DFT results

We ran HSE on tetragonal scheelite BiO₄V (+2% biaxial strain in the (001) plane) and found that its calculated band gap is 3.3 eV.